Calculated properties

a-InGaZnO4 (cooling rate 270 K/ps), Ga atom (neighbours O at 1.87, 1.92, 1.98, 1.99 and 2.06 Å; nearest metal In at 3.00 Å; 4.92 Å from the defect) at an O vacancy (charge +1; the missing O was bonded to 1 In, 1 Ga and 2 Zn; nearest metals Ga at 1.8 Å, In at 2.1 Å, Zn at 2.3 Å, Zn at 2.5 Å and In at 3.6 Å); LAK on r2SCAN geometries (remark: a learned potential made the glass; this form is never the stable one in HSE06); integrated s spin density within the atom's PAW sphere 0.004 electrons; p-orbital spin population in the atom's PAW sphere 0.004 electrons; n_d↑ − n_d↓ in the atom's PAW sphere 0.001 electrons